| compound | space group | case | method | remark | defect formation energy [eV] |
|---|---|---|---|---|---|
| YPt6Ga | P4/mmm | neutral Pt vacancy (next to 8 Pt and 4 Y), 32-atom cell, from the pure elements | MACE-MPA-0 (machine-learned potential) | - | 1.58 |
| Sr2SiS4 | Ama2, orthorhombic | V_Si^{0} defect, 28-atom cell, from the pure elements | GGA-PBEsol | - | 4.47 |
| SrMg6Zn4 | P-6m2, hexagonal | V_Zn^{0} defect (8-fold site), 33-atom cell, from the pure elements | r²SCAN | - | 1.11 |
| Hf3TiSSe7 | P3m1, trigonal | Ti_Hf^{0} defect (site 2 of 3), 36-atom cell, from the pure elements | PET-OMAD-S+D3(BJ) (machine-learned potential) | - | 0.60 |
| Ti3SiCN | P-3m1, trigonal | V_N^{0} defect, 48-atom cell, from the pure elements | PET-OMat-S (machine-learned potential) | - | 3.39 |
| Ca5Mg4Y | P4/mmm, tetragonal | V_Y^{0} defect, 40-atom cell, from the pure elements | HSE | doubtful: it includes the strain energy of another functional's geometry | 0.83 |
| Cd2HgSeTe2 | Cm, monoclinic | V_Te^{0} defect (next to 2 Cd and 2 Hg), 36-atom cell, from the pure elements | HSE | doubtful: it includes the strain energy of another functional's geometry | 2.09 |
| La9In3C2 | P-3m1 | neutral In vacancy (site 2 of 2), 28-atom cell, from the pure elements | r2SCAN+SOC | doubtful: it includes the strain energy of another functional's geometry | 2.92 |
| Hf4InGa | P4/mcc | neutral Hf vacancy, 24-atom cell, from the pure elements | HSE | doubtful: it includes the strain energy of another functional's geometry | 2.95 |
| PtAu5Cu6 | Immm, orthorhombic | V_Cu^{0} defect (next to 7 Au, 4 Cu and 1 Pt), 36-atom cell, from the pure elements | HSE | doubtful: it includes the strain energy of another functional's geometry | 0.77 |
| Sn5GeSe6 | C2/m, monoclinic | V_Se^{0} defect (site 1 of 2), 36-atom cell, from the pure elements | LDA | doubtful: it includes the strain energy of another functional's geometry | 2.18 |
| NbN | P-62m | neutral N vacancy, 36-atom cell, N-rich | GGA-PBEsol | - | 3.44 |
| Cd6HgS5Se2 | R3m, rhombohedral | V_S^{0} defect (site 2 of 5), 42-atom cell, from the pure elements | r²SCAN | - | 3.13 |
| Ag2CrGaF8 | Cmmm, orthorhombic | V_Ag^{0} defect, 24-atom cell, from the pure elements | SCAN+rVV10 | doubtful: it includes the strain energy of another functional's geometry | 1.29 |
| BaZnIn | C2/m, monoclinic | In_i^{0} defect, 24-atom cell, from the pure elements | SG4 | doubtful: it includes the strain energy of another functional's geometry | -0.14 |
| MnS2 | - | V_Mn^{0} defect in a sheet, 36-atom cell, Mn-rich | mBEEF | doubtful: it includes the strain energy of another functional's geometry | 5.78 |
| La5Ru2Zn | Fmmm, orthorhombic | V_Ru^{0} defect, 32-atom cell, from the pure elements | HSE | doubtful: it includes the strain energy of another functional's geometry | 1.06 |
| Fe12CoGe3 | Pm-3m | neutral Co-on-Ge antisite, 32-atom cell, from the pure elements | GGA-PBEsol | - | 0.49 |
| Ca2Pd4Ge3Si | P-4m2, tetragonal | Si_i^{0} defect, 30-atom cell, from the pure elements | r2SCAN+SOC | doubtful: it includes the strain energy of another functional's geometry | 1.62 |
| InGaAl4P6 | P3m1, trigonal | V_Al^{0} defect (site 4 of 4), 48-atom cell, from the pure elements | BEEF-vdW | doubtful: it includes the strain energy of another functional's geometry | 4.60 |
| NbW2ReSe8 | Imm2, orthorhombic | neutral antisite rhenium on the selenium sublattice (site 1 of 4), 24-atom cell, from the pure elements | rVV10 | doubtful | 5.53 |
| Hf2GeSb | P6_3/mmc, hexagonal | Sb_Ge^{0} defect, 32-atom cell, from the pure elements | r²SCAN | - | 0.60 |
| Sr7In3O2 | P2/m, monoclinic | V_In^{0} defect (next to 12 Sr), 24-atom cell, from the pure elements | PET-OMAD-S (machine-learned potential) | - | 2.08 |
| Ca2Ir2Al3 | C2/m, monoclinic | Ca_Al^{0} defect (next to 2 Al and 4 Ir), 28-atom cell, from the pure elements | r²SCAN | - | 2.27 |